crystal & symmetry & theory & Debye temperature from elastic wave velocities [K] \\
\hline
Ba$_4$AlInSn$_2$As$_2$ & Pm, No. 6 & r2SCAN meta-GGA & 181.1 \\